Formula  Space group  System  Theory  Result  experiment
Ni3Ga2Al2  I4/mmm, No. 139  -  DFT-r2SCAN  E_f -0.43 eV per atom  -
beryllium silicon nitride  Pmc2_1, No. 26  -  DFT-r2SCAN  theoretical density 3.26 g/cm3; energy relative to competing phases 6 meV atom⁻¹; atomization energy per atom 5.90 eV per atom  BeSiN2 (wurtzite, P63mc): density 3.24 g/cm³ (X-ray density)
Zn3Sc3N5  P6_3/mmc, No. 194  -  DFT-r2SCAN  theoretical density 5.32 g/cm3; energy relative to competing phases 10 meV atom⁻¹; atomization energy per atom 4.86 eV per atom  -
ThCu4Zn  F-43m  -  DFT (LDA)  average volume per atom 14.6 Å³/atom  -
CdSn2As2  R-3m, No. 166  (01-12) surface  r2SCAN+rVV10  surface formation energy 0.62 J m⁻²  -
WGe2  I4/mmm  dilute As solute  DFT-r2SCAN  solution energy of As on the Ge site 0.29 eV; solution energy of As on the Ge site at saturation 0.45 eV; As_Ge defect relaxation volume ΔV_rel 1.1 Å3  -
Na2GaAlSe4  I-42m  (100) surface  DFT-r2SCAN  surface formation energy 0.20 J m⁻²  -
Ba16Sr7PtU8O48  P-1, No. 2  -  DFT-HSE06  net magnetization 0.00 μB/atom  -
TiTaS4  Pmc2_1, No. 26  -  rev-vdW-DF2  theoretical density 5.09 g/cm3; energy relative to competing phases 6 meV atom⁻¹; D(EF) 0.36 per eV per atom  -
CaPtIn2  Cmcm, No. 63  -  DFT-r2SCAN  G 33 GPa; Young's modulus 87 GPa  -
Cu6PtO8  Immm, No. 71  -  DFT-r2SCAN  G 31 GPa; Young's modulus 86 GPa  -
Hf3ZrTi5  P-62m, No. 189  -  DFT-r2SCAN  E_f 0.00 eV per atom  -
L12 trititanium aluminide  -  -  DFT-r2SCAN  E_f -0.27 eV per atom  Ti3Al (P63/mmc): formation enthalpy -100.4 kJ/mol (300 K)
YBiO4  I41/a  (123) surface  r2SCAN+rVV10  ionisation energy I at the semilocal level 6.44 eV; E_vac − E_CBM (semilocal DFT) 5.01 eV  -
Ba4Hf2MoO10  I4/mmm, No. 139  non-spin-polarized  DFT-r2SCAN  theoretical density 7.55 g/cm3; atomization energy per atom 6.47 eV per atom  -
LiNi2TiSi2O8  Pc, No. 7  -  r2SCAN+U  E_f -2.54 eV per atom  -
NaLiSi10O21  P-1, No. 2  -  r2SCAN+rVV10  net magnetization 0.00 μB/atom  -
copper germanium telluride  Imm2, No. 44  (010) surface  DFT-r2SCAN  vacuum work function 4.66 eV  -
Co2HfGe  Cmcm, No. 63  -  DFT-r2SCAN  calculated band gap Eg 0.21 eV  -
Ra4Sb3  I-43d  -  DFT-PBEsol  E_f -0.89 eV per atom  -
TiW2Cr2Co5Ge5  Imm2, No. 44  -  DFT-r2SCAN  G 95 GPa; Young's modulus 241 GPa  -
TiSn3O8  P2, No. 3  -  G0W0 with the Bethe-Salpeter equation (from r2SCAN)  calculated optical bandgap at the G0W0/BSE level 4.15 eV; lowest direct excitonic transition energy from G₀W₀ and the Bethe–Salpeter equation 4.21 eV; calculated exciton binding energy Eb accounted for in the optical band gap 0.46 eV  -
Mg4V5O9  P-31m, No. 162  -  DFT-r2SCAN  theoretical density 4.76 g/cm3; atomization energy per atom 5.65 eV per atom  -
Cs2Pd3Se4  Fmmm, No. 69  -  DFT-HSE06  calculated minimum direct band gap 2.13 eV; bandgap calculated with spin–orbit coupling (SOC) 1.83 eV  -